Calculated properties

harmonic transition-state theory on r2SCAN+rVV10//rev-vdW-DF2 gives the reaction Mo((CH3)3CN)2(N(CH3)2)2* → Mo((CH3)3CN)(N(CH3)2)2* + (CH3)3CN* on Mo(110) precovered with 3.4 N(CH3)2 per nm² (1.75 nm² cell) (remark: the same calculation in rev-vdW-DF2 missed its lab check on clean surfaces' barriers; may be too fast, as any rise to the separated fragments isn't counted) a log₁₀ of the forward rate constant kf (s⁻¹) at 200 °C of -2.1, a log₁₀ of the forward rate constant kf (s⁻¹) at 300 °C of -0.9, a log₁₀ of the forward rate constant kf (s⁻¹) at 400 °C of -0.1 and a decadic logarithm of the reactive sticking coefficient at 300 °C in the absence of blocking by the layer of -14.5.
harmonic transition-state theory on optB88-vdW//rev-vdW-DF2 predicts that the conversion of the adsorbates Al(CH3CH(CH2)CH3)3Cl and ScCl2 into the adsorbates Al(CH3CH(CH2)CH3)2Cl and Sc(CH3CH(CH2)CH3)Cl2 on Al3Sc(111) terminated by a mixed Al–Sc layer (remark: the same calculation in rev-vdW-DF2 missed its lab check on barriers; the saddle is only one stage's, and another may be higher; DFT didn't follow the whole path) has a log10 of the forward rate constant in s⁻¹ at 200 °C, per site at unit coverages of 8.8, a log10 of the forward rate constant in s⁻¹ at 300 °C, per site at unit coverages of 9.5, a log10 of the forward rate constant in s⁻¹ at 400 °C, per site at unit coverages of 10.0 and a 300 °C reverse rate constant per site at unit coverages, log10(k/s⁻¹) of 2.3.
harmonic transition-state theory on r2SCAN+rVV10//rev-vdW-DF2 gives *CHC → *C2 + *H over W(110) (remark: the same calculation in rev-vdW-DF2 missed its lab check on barriers) a log₁₀ of the forward rate constant kf (s⁻¹) at 200 °C of 3.5, a log₁₀ of the forward rate constant kf (s⁻¹) at 300 °C of 5.2, a log₁₀ of the forward rate constant kf (s⁻¹) at 400 °C of 6.4 and a 300 °C reverse rate constant per site at unit coverages, log10(k/s⁻¹) of 2.0.
harmonic transition-state theory on r2SCAN+rVV10//rev-vdW-DF2 gives amidine formation on Ni(111) via Me-amd(ad) + NH3(ad) → HMe-amd(ad) + NH2(ad) (HMe-amd: N,N'-dimethylacetamidine, Me-amd: N,N'-dimethylacetamidinate) (remark: the same calculation in rev-vdW-DF2 missed its lab check on barriers) a log10 of the forward rate constant in s⁻¹ at 200 °C, per site at unit coverages of 1.7, a log10 of the forward rate constant in s⁻¹ at 300 °C, per site at unit coverages of 3.3, a log10 of the forward rate constant in s⁻¹ at 400 °C, per site at unit coverages of 4.3 and a 300 °C reverse rate constant per site at unit coverages, log10(k/s⁻¹) of 9.0.
harmonic transition-state theory on rev-vdW-DF2 gives adsorbed Si2H6 + adsorbed Cl → adsorbed SiH3SiH2 + adsorbed HCl on Si-terminated NbSi2(10-12) (remark: this method missed its lab check on barriers) a log10 of the forward rate constant in s⁻¹ at 200 °C, per site at unit coverages of 0.4, a log10 of the forward rate constant in s⁻¹ at 300 °C, per site at unit coverages of 2.7, a log10 of the forward rate constant in s⁻¹ at 400 °C, per site at unit coverages of 4.3 and a 300 °C reverse rate constant per site at unit coverages, log10(k/s⁻¹) of 7.5.
harmonic transition-state theory on optB88-vdW//rev-vdW-DF2 gives Ta(NH2)Cl2* + H* → Ta(NH2)Cl* + HCl* on the N-terminated ε-TaN(10-11) surface (remark: the same calculation in rev-vdW-DF2 missed its lab check on barriers; a much lower path may exist; the saddle is mainly another motion than the bond's breaking; a reactant or product has no intact minimum) a log10 of the forward rate constant in s⁻¹ at 200 °C, per site at unit coverages of -19.0, a log10 of the forward rate constant in s⁻¹ at 300 °C, per site at unit coverages of -13.1 and a log10 of the forward rate constant in s⁻¹ at 400 °C, per site at unit coverages of -9.0.
harmonic transition-state theory on r2SCAN+rVV10//rev-vdW-DF2 predicts that decomposition of adsorbed CH3NC(CH3)NC to adsorbed CH3CNCH3 and adsorbed CN on the Cu(111) surface (remark: the same calculation in rev-vdW-DF2 missed its lab check on barriers) has a log₁₀ of the forward rate constant kf (s⁻¹) at 200 °C of -0.3, a log₁₀ of the forward rate constant kf (s⁻¹) at 300 °C of 2.1, a log₁₀ of the forward rate constant kf (s⁻¹) at 400 °C of 3.8 and a 300 °C reverse rate constant per site at unit coverages, log10(k/s⁻¹) of 0.6.
harmonic transition-state theory on optB88-vdW//rev-vdW-DF2 gives decomposition of adsorbed CCHCHCHCO to adsorbed CHCHCHC and adsorbed CO on the Rh(111) surface (remark: the same calculation in rev-vdW-DF2 missed its lab check on barriers) a log₁₀ of the forward rate constant kf (s⁻¹) at 200 °C of 6.6, a log₁₀ of the forward rate constant kf (s⁻¹) at 300 °C of 7.9, a log₁₀ of the forward rate constant kf (s⁻¹) at 400 °C of 8.8 and a 300 °C reverse rate constant per site at unit coverages, log10(k/s⁻¹) of 1.0.